r2SCAN+rVV10 predicts that the etch step (*Ge)2SiCl2 + Cl2(g) → (*Ge)SiCl3 + *GeCl (Cl2 breaking the Si-Ge back bond; once the site has reacted with 1 Cl2; Ge in place of two of the site's Si neighbours) on Si(100)-(2×1) slab fully Cl-capped at the dimers, one Cl per dimer atom (1.18 nm^2 surface supercell) (remark: not checked against measurements; includes the strain of a crowded layer) has an adsorption energy before reaction (negative if bound) of -0.17 eV and a reaction energy (from the separated reactants to the product) of -2.59 eV.
r2SCAN with half a core hole gives an O atom (neighbours Zn at 1.95 Å (which has 4 O), Ga at 2.06 Å (5 O), In at 2.10 Å (5 O), In at 2.34 Å (6 O)) in a-InGaZnO (In:Ga:Zn = 5:1:3) (quenched, defect-free, sample ID 4, 1 eV broadening applied, energy calibrant: measured ZnO peak) (remark: such values missed their lab check; a learned potential made the glass) an onset of the O K-edge absorption (where the cross-section reaches 0.25 Mb) of 531.80 eV, a centroid of the O K-edge absorption (over 528 to 548 eV) of 538.64 eV, a peak energy of the O K-edge absorption (1st of 3 peaks) of 534.7 eV, a peak energy of the O K-edge absorption (2nd of 3 peaks) of 538.2 eV and a peak energy of the O K-edge absorption (3rd of 3 peaks) of 544.3 eV.